DFT results

compound, symmetry, system, method, remark, result
Cd/InAs (110) metal-semiconductor junction, -, -, DFT (r2SCAN), -, interface energy 0.453 J/m²
BeSiN2 (100) (Pna21)/PbZrO3 (011) (Pbam) heterostructure, -, -, r2SCAN+rVV10 with HSE06 band edges, -, valence offset (film less substrate) -0.245 eV; conduction offset (film less substrate) 2.72 eV
GaIr4Pr, P-6m2, -, DFT (r2SCAN), -, bulk modulus 217 GPa
ZrO2 (100) (Pca21) deposited on HfZrO4 (001) (P-1) [baddeleyite (001)], -, -, r2SCAN+rVV10, -, work of separation 3.47 J/m²; shortest distance across 2.15 Å; interface dipole 0.125 eV
"SrF2 (111) (Fm-3m)/GaAs (111)A (F-43m) heterostructure, coincidence cell 3", -, -, r2SCAN+rVV10 with HSE06 band edges, -, valence offset (film less substrate) -6.20 eV; conduction offset (film less substrate) 1.57 eV
Fm-3m TiN(100) on I4/mmm K2HgO2(001), -, -, r2SCAN+rVV10, -, shortest distance across 1.91 Å; interface dipole 2.02 eV
I41/amd TiO2(112) on I-42m Cu2WS4(001), -, -, r2SCAN+rVV10 with HSE06 band edges, -, valence offset (film less substrate) -1.90 eV; conduction offset (film less substrate) -0.612 eV
"Ti3AlC2 (0001) (P63/mmc) deposited on GaAs (111)A (F-43m), coincidence cell 2", -, -, r2SCAN+rVV10, -, shortest distance across 2.57 Å; interface dipole 1.03 eV
"PtSe2 (0001) (P-3m1) deposited on KLaTe2 (0001) (R-3m), coincidence cell 2", -, -, r2SCAN+rVV10, this method failed a lab check: work of separation, work of separation 0.260 J/m²
NdGaO3 (110) (Pnma) deposited on GaN (10-10) (P63mc), -, -, r2SCAN+rVV10, -, work of separation 2.01 J/m²; shortest distance across 1.86 Å; interface dipole -0.758 eV
P-31m CaSb2O6(10-11) on P63/mmc InSe(0001), -, -, r2SCAN+rVV10, -, work of separation 0.298 J/m²; shortest distance across 2.83 Å; interface dipole 0.398 eV
Sn5PdO12, P2/m, -, DFT (r2SCAN), -, formation energy -1.62 eV/atom
NaSbO3/KNbO3 on SrTiO3(001), -, -, a dielectric-dependent hybrid+SOC, this method failed a lab check: barrier for electrons, electron barrier from the first layer into the second 0.397 eV
CdF2 (110) (Fm-3m) deposited on AlInN2 (100) (Pmc21) [wurtzite (11-20)], -, -, r2SCAN+rVV10, -, work of separation 2.10 J/m²; shortest distance across 1.74 Å; interface dipole -1.56 eV
monolayer ZrSe3 on NbC(100), -, -, r2SCAN+rVV10, the sheet didn't stay whole, unrelaxed work of separation 1.21 J/m²; spacing 2.96 Å; work function of the contact 3.75 eV; change of vacuum level on adding the sheet 1.43 eV
Pa-3 CuS2(110) on P42/mnm SnO2(100), -, -, r2SCAN+rVV10, -, shortest distance across 2.05 Å; interface dipole -0.875 eV
"Fm-3m NaCl(100) on P-3m1 Ho2O2Se(0001), fit 2", -, -, r2SCAN+rVV10, -, work of separation 0.332 J/m²; shortest distance across 2.61 Å; interface dipole -0.0955 eV
ZrHfSi, Fmmm, "partner: Zn(0001), face: (1 0 0)", r2SCAN+rVV10, -, work of adhesion to Zn(0001) by r2SCAN+rVV10 3.49 J/m²; wetting ratio with Zn(0001) by r2SCAN+rVV10 2.93
Te (10-10) (P3121) deposited on KCl (100) (Fm-3m), -, -, r2SCAN+rVV10, -, work of separation 0.206 J/m²; shortest distance across 3.39 Å; interface dipole 0.466 eV
La2NBr, R-3m, -, r2SCAN+rVV10, the crystal is unstable, energy given off on taking up solid Al 0.77 eV per Al atom
Fm-3m SrS(100) on F-43m NbRuSb(100), -, -, r2SCAN+rVV10, -, work of separation 1.40 J/m²; shortest distance across 2.64 Å; interface dipole -1.89 eV
TiO2 (100) (P42/mnm)/LiTaO3 (11-20) (R3c) heterostructure, -, -, r2SCAN+rVV10 with HSE06 band edges, -, valence offset (film less substrate) 1.02 eV; conduction offset (film less substrate) -0.854 eV
Cu2O (111) (Pn-3m) deposited on AlGaN2 (010) (Pmc21) [wurtzite (10-10)], -, -, r2SCAN+rVV10, -, work of separation 2.25 J/m²; shortest distance across 1.89 Å; interface dipole 0.125 eV
Ru on a-Al2O3, -, -, DFT (r2SCAN), a learned potential made the glass, work function of the parted electrode 4.49 eV; unrelaxed work of separation 1.60 J/m²
NbC (100) (Fm-3m) deposited on Sr4P2O (001) (I4/mmm), -, -, r2SCAN+rVV10, -, shortest distance across 2.64 Å; interface dipole 1.13 eV
"InAs/In0.25Al0.75As0.125Sb0.875 interface, pseudomorphic on In0.75Al0.25As(001)", -, -, HSE06+SOC, -, electron barrier from the first layer into the second 1.22 eV; hole barrier from the first layer into the second -0.370 eV; computed first layer's gap 0.316 eV; computed second layer's gap 1.16 eV
Al2O3 (100) (C2/m) deposited on MgGeP2 (001) (I-42d), -, -, r2SCAN+rVV10, -, work of separation 0.630 J/m²; shortest distance across 2.12 Å; interface dipole -0.104 eV
TiSi2 (111) (Fddd) deposited on Ni2Si (101) (Pnma), -, -, r2SCAN+rVV10, -, work of separation 3.25 J/m²; shortest distance across 2.17 Å; contact potential -0.466 eV
Ti2Ge, I4/mcm, -, DFT (r2SCAN), -, density 5.77 g/cm³; energy above competing phases 60 meV/atom; cohesive energy 5.03 eV/atom; states at Fermi level 0.43 per eV per atom
TiAl (101) (P4/mmm) deposited on BeTe (110) (F-43m), -, -, r2SCAN+rVV10, -, shortest distance across 2.43 Å; interface dipole 0.203 eV
Mo (110)/YPO4 (100) stack, -, -, r2SCAN+rVV10, -, spacing 2.06 Å
SnF4 (001) (I4/mmm) deposited on MgF2 (100) (P42/mnm), -, -, r2SCAN+rVV10, -, work of separation 0.615 J/m²; shortest distance across 1.91 Å; interface dipole 1.52 eV